Calculated properties

crystal  case  theory  remark  result
MgGa2 on Si(111)  -  r2SCAN with HSE06 band edges  this method failed its lab check  electron barrier 0.54 eV; hole barrier 0.58 eV
hexagonal Pt$_2$B(10$\bar{1}$0)/monoclinic ScAl$_3$N$_4$(010) [wurtzite (11-20)] Schottky contact  -  r2SCAN+rVV10 with HSE06 band edges  this method failed a lab check: a barrier's change between two metals on one substrate  electron barrier 2.28 eV; hole barrier 2.76 eV
TaC/Ge(111)  -  r2SCAN with HSE06 band edges  this method failed its lab check  electron barrier 0.51 eV; hole barrier 0.14 eV
Os(0001) on a SiO$_2$(0001) (quartz type) substrate  -  r2SCAN+rVV10 with HSE06 band edges  -  electron barrier 3.26 eV
NiGe on InGaAs2(110)  -  r2SCAN with HSE06 band edges  this method failed a lab check: a barrier's change between two contacts on one III–V crystal; this method failed a lab check: a barrier's change between two nitrides or other such compounds on Si or Ge  electron barrier -0.07 eV; hole barrier 0.59 eV
Ir(111) on a rutile-type ZnF$_2$(110) substrate  -  r2SCAN+rVV10 with HSE06 band edges  -  electron barrier 2.11 eV
IrO$_2$/ZnO(000$\bar{1}$)  -  r2SCAN with HSE06 band edges  this method failed its lab check  electron barrier 0.59 eV; hole barrier 1.91 eV
cubic HoTl(100)/tetragonal AlInP$_2$(001) [zincblende (100)] Schottky contact  -  r2SCAN+rVV10 with HSE06 band edges  this method failed a lab check: a barrier's change between two metals on one substrate; 4f levels left out  electron barrier 0.56 eV; hole barrier 1.63 eV
Ta$_2$Se/Si(001)  -  r2SCAN with HSE06 band edges  this method failed its lab check  electron barrier 0.42 eV; hole barrier 0.70 eV
Fe$_5$Si$_3$/Ge(111)  -  r2SCAN with HSE06 band edges  -  electron barrier 0.72 eV; hole barrier -0.07 eV
Fm-3m LaBi(100) on Fm-3m GeTe(100)  -  r2SCAN+rVV10 with HSE06 band edges  this method failed a lab check: a barrier's change between two metals on one substrate  electron barrier 0.38 eV; hole barrier -0.09 eV
Pd(111) on a fluorite-type ThO$_2$(110) substrate  -  r2SCAN+rVV10 with HSE06 band edges  -  electron barrier 3.63 eV
rock-salt LaBi(100)/trigonal GeO$_2$(10$\bar{1}$1) Schottky contact  -  r2SCAN+rVV10 with HSE06 band edges  this method failed a lab check: a barrier's change between two metals on one substrate  electron barrier 0.31 eV; hole barrier 5.12 eV
CuAl2 on CdS(10-10)  -  r2SCAN with HSE06 band edges  this method failed its lab check  electron barrier 0.01 eV; hole barrier 2.16 eV
cubic TaIr$_3$(100)/orthorhombic Ag$_2$O$_3$(010) Schottky contact  -  r2SCAN+rVV10 with HSE06 band edges  this method failed a lab check: a barrier's change between two metals on one substrate  electron barrier 0.30 eV; hole barrier 1.40 eV
orthorhombic LaRh(010)/rhombohedral Al$_2$O$_3$(0001) Schottky contact  -  r2SCAN+rVV10 with HSE06 band edges  this method failed a lab check: a barrier's change between two metals on one substrate  electron barrier 3.53 eV; hole barrier 4.67 eV
Ru(0001) on YVO4(100) (zircon structure)  -  r2SCAN+rVV10 with HSE06 band edges  -  electron barrier 0.57 eV
amorphous Zn$_{0.9}$Al$_{0.1}$O$_{1.05}$ gate dielectric on GaN  -  r2SCAN with hybrid band edges  a learned potential made the glass; this method failed a lab check: barrier for electrons  electron barrier -0.437 eV
RhSn$_2$/3C-SiC(001)  -  r2SCAN with HSE06 band edges  this method failed its lab check  electron barrier 0.86 eV; hole barrier 1.36 eV
amorphous Sr$_{0.7}$Ti$_{0.3}$O$_{1.3}$ gate dielectric on Si  -  r2SCAN with hybrid band edges  a learned potential made the glass; this method failed its lab check  electron barrier 1.476 eV; hole barrier 2.86 eV
Fdd2 Y3Ge5(001) on Pnma LaYO3(100)  -  r2SCAN+rVV10 with HSE06 band edges  this method failed a lab check: a barrier's change between two metals on one substrate  electron barrier 2.71 eV; hole barrier 3.65 eV
HfC on AlN(10-10)  -  r2SCAN with HSE06 band edges  this method failed its lab check  electron barrier 2.18 eV; hole barrier 3.42 eV
In in place of Si at the interface of Sc3Si5(11-20) on Si(001)  1.12×10¹⁴ per cm²  HSE  an idealized interface; the same calculation in r2SCAN failed its lab check  electron barrier 0.35 eV; hole barrier 0.80 eV
O in place of N at the interface of TiN(111) on GaN(10-10)  3.03×10¹⁴ per cm²  r²SCAN  a lone dopant may differ; an idealized interface; this method failed its lab check on Si and Ge  electron barrier 0.59 eV; hole barrier 1.76 eV
LaIr5 on AlN(000-1)  -  r2SCAN with HSE06 band edges  this method failed its lab check  electron barrier 2.87 eV; hole barrier 2.74 eV
tetragonal W$_5$Si$_3$(110)/orthorhombic SrV$_2$O$_6$(001) Schottky contact  -  r2SCAN+rVV10 with HSE06 band edges  this method failed a lab check: a barrier's change between two metals on one substrate  electron barrier 0.61 eV; hole barrier 3.59 eV
amorphous Hf$_x$Si$_{1-x}$O$_2$ (x = 0.9) gate dielectric on Ge$_7$Sn  -  r2SCAN with hybrid band edges  a learned potential made the glass; this method failed its lab check  electron barrier 3.35 eV; hole barrier 3.111 eV
IrSn$_2$/InP(001)  -  r2SCAN with HSE06 band edges  this method failed its lab check  electron barrier 0.42 eV; hole barrier 0.92 eV
Ru$_2$Si/Si(110), with interfacial Be  -  r2SCAN with HSE06 band edges  this method failed its lab check  electron barrier 0.55 eV; hole barrier 0.57 eV
Os(0001) on a pseudobrookite-type Ta$_3$N$_5$(110) substrate  -  r2SCAN+rVV10 with HSE06 band edges  -  electron barrier 0.60 eV
Ni$_2$Ge/3C-SiC(110)  -  r2SCAN with HSE06 band edges  this method failed its lab check  electron barrier 0.62 eV; hole barrier 1.61 eV
V$_3$Pd/InP(001)  -  r2SCAN with HSE06 band edges  this method failed its lab check  electron barrier 0.42 eV; hole barrier 0.92 eV